r2SCAN+rVV10 run on Ag2IF (Cmce, orthorhombic) finished: density = 7.24 g/cm³, energy above competing phases = 29 meV/atom, cohesive energy = 2.89 eV/atom
r2SCAN run on BeTiB (11-28) surface (P6_3/mmc, hexagonal) finished: work function = 4.22 eV
PBEsol run on Pd7Zn6PbF42 (R-3, rhombohedral) finished: net magnetic moment = 0.00 μB/atom
r2SCAN run on ordered RhIn0.75Al0.25 (P2/m, monoclinic) finished: bulk modulus = 176 GPa
r2SCAN+U+rVV10 run on Co4Mn9O26 (P3c1) finished: net magnetic moment = 0.74 μB/atom
r2SCAN+rVV10 run on IrPt4NiCu4Te11I4 (C2/m, monoclinic) finished: volume = 26.2 Å³/atom
r2SCAN run on MnPtCd (Imm2) finished: largest atomic moment = 4.08 μB, magnetisation = 1.01 T, size of the spin polarisation at Fermi level = 8 %, lead of parallel spins over the best other order = 18 meV per magnetic atom
r2SCAN run on Cr2Sc4Mn3O12 (I4_1/amd, tetragonal) finished: bulk modulus = 166 GPa
r2SCAN+rVV10 run on In8Mg (Immm, orthorhombic) (remark: 46% if the elements aren't told apart) finished: share of the equilibrium shape on its main form of face = 29 %
r2SCAN run on Sr4Al6O13 (I-43m) finished: net magnetic moment = 0.00 μB/atom
r2SCAN+U run on V3Ca3Sr2O13 (0001) surface (P-3, trigonal) finished: adsorption energy of H on an anion = 0.43 eV
HSE06 run on Sc15GdO24 (C2, monoclinic) finished: theoretical least direct gap = 5.65 eV
r2SCAN run on Pr10Ge6O27 (P1, triclinic) finished: density = 6.30 g/cm³, energy above competing phases = -7 meV/atom
HSE06 run on Ge2S3 (P-31m, trigonal) finished: theoretical least direct gap = 3.25 eV, theoretical band gap with spin-orbit coupling = 3.25 eV, density = 2.78 g/cm³, energy above competing phases = 21 meV/atom
r2SCAN+U run on AgFeCO6Se (01-18) surface (R3, rhombohedral) (remark: perhaps lowered by a distortion) finished: surface energy = 0.39 J/m2
r2SCAN run on CaTe2O7 (P2_12_12_1, orthorhombic) finished: net magnetic moment = 0.00 μB/atom
r2SCAN run on Nb2NiSrBa2O9 (P-3m1, trigonal) finished: volume = 13.3 Å³/atom
r2SCAN run on W2B3 (Cmcm, orthorhombic) finished: shear modulus = 168 GPa, Young's modulus = 434 GPa
r2SCAN run on GaBAs2 (Pna21), (100) surface finished: surface energy = 0.76 J/m2
r2SCAN run on GaIrRh2MgGe (001) surface (Pnma, orthorhombic) finished: surface energy = 1.10 J/m2
r2SCAN run on SmSrNaO3 (Imm2, orthorhombic) (remark: 4f moments left out) finished: net magnetic moment = 0.00 μB/atom
r2SCAN run on Al2Co4NaAs2 (P4/mmm, tetragonal) finished: volume = 13.7 Å³/atom
r2SCAN run on Al6In5ScO18 (Cm, monoclinic) finished: shear modulus = 74 GPa, Young's modulus = 194 GPa
r2SCAN+U run on nickel tellurite (NiTeO3) (P6_3, hexagonal) finished: lead of parallel spins over the best other order = -2 meV per magnetic atom